Calculated properties

crystal; space group; case; theory; result
TiGaAl; I4_1/amd, no. 141; v_Al^0, 24-atom supercell, elemental reference states; r²SCAN+D3(BJ); formation enthalpy 2.24 eV
AgSnSiAs3; P1, no. 1; -; PBEsol; ΔHf 0.02 eV atom⁻¹